Calculated properties

Li4SO in P4/mmm / r2SCAN meta-GGA (remark: doubtful: the cell and its end members may not have kept one structure) / enthalpy of mixing ΔH_mix from the Fm-3m end members Li2O and Li2S 137.6 meV atom⁻¹